First-principles data

According to r2SCAN, silver hexafluorotitanate (P-31m) (remark: elastically unstable) has an elastic modulus c11 of 69.8 GPa, an elastic modulus c12 of 56.1 GPa, an elastic modulus c13 of 63.7 GPa, an elastic modulus c33 of 84.1 GPa, an elastic modulus c44 of 10.2 GPa and an elastic modulus c15 of 11.7 GPa.
According to r2SCAN, Na6Ca3P4S16 (R3m) has a theoretical bandgap energy of 2.74 eV.
According to r2SCAN, WFe2Ir (P4/mmm) has an absorption cross section per unit volume of a small sphere in water from 400 to 700 nm of 9.2 μm²/μm³ and an absorption cross section per unit volume of a small sphere in water from 700 to 1350 nm of 3.1 μm²/μm³.
At the r2SCAN+U level, SrFeIrO5 (P-1) shows a per-atom electron population of the occupied Fe(3d) states of 5.8, an occupied Fe 3d band center relative to the valence band maximum of -6.00 eV, a per-atom electron population of the occupied Ir(5d) states of 6.3, an occupied Ir 5d band center relative to the valence band maximum of -4.41 eV, a per-atom electron population of the occupied O(2p) states of 5.0 and an occupied O 2p band center relative to the valence band maximum of -3.77 eV.
According to r2SCAN+rVV10, ordered Ba1.5Sr0.5Pt (C2/m) has an elastic modulus c46 of 3.6 GPa.
According to r2SCAN+U, potassium tetrafluoromanganate(II) (I4/mmm) has a mean Bader effective charge QB of K of 0.89 e, a mean Bader effective charge QB of Mn of 1.63 e and a mean Bader effective charge QB of F of -0.85 e.
At the r2SCAN level, Sr2BiSnO6 (P21/c) shows a formation enthalpy of -2.20 eV per atom.
At the r2SCAN level, CrNi8 (I4/mmm) shows an elastic modulus c11 of 365 GPa, an elastic modulus c12 of 68.7 GPa, an elastic modulus c13 of 158 GPa, an elastic modulus c33 of 279 GPa, an elastic modulus c44 of 150 GPa and an elastic modulus c66 of 63.4 GPa.
At the r2SCAN level, WPt3Zn2 (P4/mmm) shows a theoretical bandgap energy of 0.00 eV.
According to r2SCAN+rVV10, ScInSe2 (R-3m) has a shear modulus μ of 28.5 GPa, an elastic modulus (E) of 71.2 GPa, a Poisson's ratio ν of 0.25, a mass per unit volume of 5.27 g/cm^3, a bulk modulus B of 47.8 GPa and a universal elastic anisotropy (AU) of 0.68.
At the r2SCAN level, FeRh4CuIn2 (P4/mmm) shows a ρλ along the worst axis of 17.4 ×10⁻¹⁶ Ω m² and a spin polarisation of the current of 47 %.
At the r2SCAN level, NbRuP (Pnma) shows a ρλ along the worst axis of 66.5 ×10⁻¹⁶ Ω m².
According to r2SCAN, GdCoSi (P4/nmm) has a per-atom electron population of the occupied Si(3p) states of 3.0 and an EF-referenced center of mass of the occupied Si 3p partial DOS of -3.23 eV.
According to r2SCAN, Rh6In2N (Fm-3m) has a lightness in the CIE L*a*b* color space of 81, an a* value of -2, a b* of 12 and a CIELAB chroma C* of 12.
According to r2SCAN+rVV10 shifted to the HSE06 gap, Sr2ScSb2 (Ibam) has a theoretical optical absorption onset relative to Eg of 0.36 eV, a direct absorption onset at α = 10 μm⁻¹ of 1.27 eV, an α_dir(589 nm) of 14 per μm and an ideal solar cell efficiency η (thickness L = 0.5 μm, direct absorption) of 7.9 %.
According to r2SCAN, Ti6Ir7Al16 (Fm-3m) has a D(EF) with spin-orbit interaction of 0.60 per eV per atom and a cohesive energy Ec including the spin-orbit interaction of 5.32 eV per atom.
At the r2SCAN level, SrAlSn2 (P21/m) shows an average Bader volume of Sr of 21.8 Å^3, an average Bader volume of Al of 16.2 Å^3 and an average Bader volume of Sn of 39.1 Å^3.
At the HSE06 level, Y2AuC (P63/mmc) shows a theoretical bandgap energy of 0.00 eV.
At the r2SCAN+rVV10 level, Mn2Ga2S5 (P-3m1) shows an effective mass of electrons of 0.27 m_0.
At the r2SCAN level, Y4Mg3Au10 (Cmce) shows a formation enthalpy of -0.83 eV per atom.
At the r2SCAN level, NH4RbSO4 (Pnma) shows a mh* along a of 5.5 m_0, a hole effective mass along the b axis of 23 m_0 and a c-axis hole effective mass of 47 m_0.
At the r2SCAN level, silica (C2/m) shows a mass per unit volume of 1.81 g/cm^3. As measured, SiO2 (hexagonal) has a density of 2650 kg/m³ (298 K).
According to r2SCAN, CaEuNCl (R3m) has a per-atom electron population of the occupied Eu(5d) states of 1.2, an occupied Eu 5d band center relative to the valence band maximum of -3.20 eV, a per-atom electron population of the occupied Eu(4f) states of 6.8, an occupied Eu 4f band center relative to the valence band maximum of -0.19 eV, a per-atom electron population of the occupied N(2p) states of 4.4 and an occupied N 2p band center relative to the valence band maximum of -2.69 eV.
According to r2SCAN, Y2Cu2Ag (P4/mbm) has a zz component of the Ag electric-field-gradient tensor in its principal axis system of 8.79 ×10²¹ V/m² and an Ag-site field-gradient asymmetry parameter of 0.00.
At the r2SCAN level, La2Rh4PtSn3 (P-4m2) shows a zz component of the La electric-field-gradient tensor in its principal axis system of 4.21 ×10²¹ V/m², a La-site field-gradient asymmetry parameter of 0.18, a size of the La NMR quadrupolar coupling CQ of 20.9 MHz and a highest pure quadrupole resonance frequency of lanthanum of 4.47 MHz.
According to r2SCAN, the 99Ru Mössbauer spectrum of Ti4RuZn3 (P4/mmm) has a Ru isomer shift relative to Ru metal of 0.09 mm/s, an electric quadrupole interaction parameter eQV_zz for ruthenium of -0.07 mm/s, a zz component of the Ru electric-field-gradient tensor in its principal axis system of -0.95 ×10²¹ V/m² and a Ru-site field-gradient asymmetry parameter of 0.00.
According to r2SCAN+rVV10, C14H16N2O2S (P-1) has an elastic modulus c44 of 11.4 GPa, an elastic modulus c55 of 4.9 GPa, an elastic modulus c66 of 9.4 GPa, an elastic modulus c14 of 1.6 GPa, an elastic modulus c15 of -0.4 GPa and an elastic modulus c16 of 0.9 GPa.
At the r2SCAN level, K2Mg2O3 (P21/c) shows a size of the Mg NMR quadrupolar coupling CQ of 7.59 MHz and a highest pure quadrupole resonance frequency of magnesium of 2.25 MHz.
At the r2SCAN level, Au3InSn2 (I4/mmm) shows a ρλ along the worst axis of 8.27 ×10⁻¹⁶ Ω m².
At the r2SCAN level, MnPd8Al2 (C2/m) shows a plasma frequency of 4.07 eV, a vF,rms of 4.84 ×10⁵ m/s, a ρ·λ of 16.0 ×10⁻¹⁶ Ω m², a minimum plasma frequency of 3.78 eV, an ωp,max of 4.51 eV and a best-axis ρλ of 13.9 ×10⁻¹⁶ Ω m².
At the r2SCAN+rVV10 level, ZnMo6Te6 (C2) shows an average Bader volume of Zn of 15.2 Å^3, an average Bader volume of Mo of 15.3 Å^3 and an average Bader volume of Te of 37.0 Å^3.
At the r2SCAN level, ZrRhCuIn (F-43m) shows a formation enthalpy of -0.52 eV per atom.